Within r2SCAN+rVV10, the reaction La-O + H2 → La-H + H-O of one molecule with one La-O bond in La$_{2}$O$_{3}$ with an amorphous structure (at one 2.86 Å bond picked as typical, with the attacked La bonded to 8 O, and the leaving O to 4 La at angles of 92°, 93° and 159° to the bond, in the product) (remark: a learned potential made the glass; other bonds change too; the molecule falls apart with no barrier) is found to have a distance from the attacked La to the leaving O of 3.53 Å, a distance from the attacked La to the molecule's attacking H of 2.38 Å, a distance from the molecule's attacking H to the transferred H of 1.40 Å and a distance from the leaving O to the transferred H of 0.99 Å.